First-principles data

Calculations on the gas-phase dissociative ionization e⁻ + SnCl3(OSiMe3) → SnCl3 + OSiMe3⁺ (rearranged) + 2 e⁻ with B2GP-PLYP-D3(BJ)//ωB97X-D3(BJ) (remark: not checked against measurements) yield a 0 K thermochemical limit for the reaction of 9.89 eV.

With B2GP-PLYP-D3(BJ)//ωB97X-D3(BJ), we obtain for the gas-phase dissociative electron attachment e⁻ + Cu(OMe)2 → Cu(OMe)⁻ + OCH3 (remark: not checked against measurements; the double hybrid and the other functionals disagree) a 0 K thermochemical limit for the reaction of 0.81 eV.

Calculations on the gas-phase dissociative electron attachment e⁻ + HfF3(NMe2) → HfF2(NMe2) + F⁻ with CCSD(T)//ωB97X-D3(BJ) (remark: not checked against measurements) yield a 0 K thermochemical limit for the reaction of 3.55 eV.

Calculations on the gas-phase dissociative electron attachment e⁻ + ZnMe(NMe2) → Zn(NMe2)⁻ + CH3 with PBE0-D3(BJ)//ωB97X-D3(BJ) (remark: not checked against measurements) yield a 0 K thermochemical limit for the reaction of 1.79 eV.

With B2GP-PLYP-D3(BJ)//ωB97X-D3(BJ), we obtain for the gas-phase dissociative electron attachment e⁻ + InMe2(SiH3) → InMe(SiH3)⁻ + CH3 (remark: not checked against measurements) a 0 K thermochemical limit for the reaction of 1.00 eV.

With ωB97M-V//ωB97X-D3(BJ), we obtain for dissociative electron attachment to gas-phase CBrI yielding Br⁻ and CI (remark: not checked against measurements) a 0 K thermochemical limit for the reaction of -0.55 eV.

Calculations on Cl⁺ fragment ion production via e⁻ + CF3Cl → CF3 + Cl⁺ + 2e⁻ in the gas phase with CCSD(T)//ωB97X-D3(BJ) yield a 0 K thermochemical limit for the reaction of 16.58 eV.

Calculations on neutral pyridine loss from gaseous HfCl4(py) upon electron attachment to give HfCl4⁻ (py: pyridine) with r2SCAN-D4//ωB97X-D3(BJ) (remark: not checked against measurements) yield a 0 K thermochemical limit for the reaction of -0.15 eV.

Calculations on the gas-phase dissociative electron attachment e⁻ + SiCl2(NHMe2) → SiCl(NHMe2) + Cl⁻ with ωB97M-V//ωB97X-D3(BJ) (remark: not checked against measurements) yield a 0 K thermochemical limit for the reaction of 0.99 eV.

Calculations on the gas-phase electron-impact dissociative ionization e + ZrFCl3 → ZrCl3⁺ + F + 2e with PBE0-D3(BJ)//ωB97X-D3(BJ) (remark: not checked against measurements) yield a 0 K thermochemical limit for the reaction of 14.18 eV.

With B2GP-PLYP-D3(BJ)//ωB97X-D3(BJ), we obtain for H⁺ fragment ion production via e⁻ + InHF2 → InF2 + H⁺ + 2e⁻ in the gas phase (remark: not checked against measurements) a 0 K thermochemical limit for the reaction of 16.40 eV.

With ωB97M-V//ωB97X-D3(BJ), we obtain for gas-phase NCO⁺ formation via e⁻ + SiH3(NCO) → SiH3 + NCO⁺ + 2e⁻ (remark: not checked against measurements) a 0 K thermochemical limit for the reaction of 16.65 eV.

Calculations on Cl⁺ fragment ion production via e⁻ + MoCl5(NH2) → MoCl4(NH2) + Cl⁺ + 2e⁻ in the gas phase with r2SCAN-D4//ωB97X-D3(BJ) (remark: not checked against measurements) yield a 0 K thermochemical limit for the reaction of 14.46 eV.

Calculations on the gas-phase dissociative ionization e⁻ + BCl2(NHtBu) → BCl(NHtBu)⁺ + Cl + 2 e⁻ with PBE0-D3(BJ)//ωB97X-D3(BJ) (remark: not checked against measurements) yield a 0 K thermochemical limit for the reaction of 11.34 eV.

Calculations on the gas-phase dissociative ionization e⁻ + Ge(OEt)3 → Ge(OEt)2 + OEt⁺ (rearranged) + 2 e⁻ with B2GP-PLYP-D3(BJ)//ωB97X-D3(BJ) (remark: not checked against measurements) yield a 0 K thermochemical limit for the reaction of 7.82 eV.

With PBE0-D3(BJ)//ωB97X-D3(BJ), we obtain for the gas-phase ion-pair formation e⁻ + Hf(NMe2)(OH)2 → Hf(OH)2⁺ + NMe2⁻ + e⁻ (remark: not checked against measurements) a 0 K thermochemical limit for the reaction of 9.82 eV.

With B2GP-PLYP-D3(BJ)//ωB97X-D3(BJ), we obtain for dissociative electron attachment to gas-phase TaCl3Br2 yielding Cl⁻ and TaCl2Br2 (remark: not checked against measurements) a 0 K thermochemical limit for the reaction of 0.19 eV.

With PBE0-D3(BJ)//ωB97X-D3(BJ), we obtain for the gas-phase dissociative ionization e⁻ + IrH2F → IrHF⁺ + H + 2 e⁻ (remark: not checked against measurements) a 0 K thermochemical limit for the reaction of 12.42 eV.

With PBE0-D3(BJ)//ωB97X-D3(BJ), we obtain for gas-phase CF3⁺ formation via e⁻ + GeH2(CF3) → GeH2 + CF3⁺ + 2e⁻ (remark: not checked against measurements) a 0 K thermochemical limit for the reaction of 11.15 eV.

Calculations on the gas-phase dissociative ionization e⁻ + Ir(NMe2) → Ir + NMe2⁺ + 2 e⁻ with CCSD(T)//ωB97X-D3(BJ) (remark: not checked against measurements; a ground state's spin is unsure; the ion is taken intact, though it has a lower isomer) yield a 0 K thermochemical limit for the reaction of 11.83 eV.

With ωB97M-V//ωB97X-D3(BJ), we obtain for the gas-phase ion-pair formation e⁻ + TaCl5(py) → TaCl5⁻ + pyridine⁺ + e⁻ (py: pyridine) (remark: not checked against measurements) a 0 K thermochemical limit for the reaction of 7.69 eV.

With r2SCAN-D4//ωB97X-D3(BJ), we obtain for the gas-phase dissociative ionization e⁻ + BF2(NH2) → BF(NH2)⁺ + F + 2 e⁻ (remark: not checked against measurements) a 0 K thermochemical limit for the reaction of 14.46 eV.

With ωB97M-V//ωB97X-D3(BJ), we obtain for the gas-phase dissociative electron attachment e⁻ + Mo(NtBu)(OH)2 → Mo(NtBu)(OH) + OH⁻ (remark: not checked against measurements; a ground state's spin is unsure) a 0 K thermochemical limit for the reaction of 2.56 eV.

Calculations on the polar dissociation of an isolated CBr2 molecule to CBr⁺ and Br⁻ by electron impact with ωB97M-V//ωB97X-D3(BJ) (remark: not checked against measurements) yield a 0 K thermochemical limit for the reaction of 8.09 eV.